## antiparallel PtSe2 homobilayer with an interlayer registry midway between AbC AcB and AbC BaC, vertical pressure Pz = 8 GPa, site labels in bottom-up order, uppercase anions
LDA results
remark: not checked against measurements
energy (enthalpy) change on going from AbC AcB to this stacking: 102.70 meV per unit cell
perpendicular distance between facing atomic planes of neighbouring layers: 2.342 angstrom

## double-layer ZrSe2 with a 180° interlayer rotation and atomic planes stacked AbC CbA from bottom to top, vertical pressure Pz = 8 GPa, site labels in bottom-up order, uppercase anions
r²SCAN+rVV10 results
remark: not checked against measurements
energy (enthalpy) change on going from AbC AcB to this stacking: 354.13 meV per unit cell
perpendicular distance between facing atomic planes of neighbouring layers: 3.050 angstrom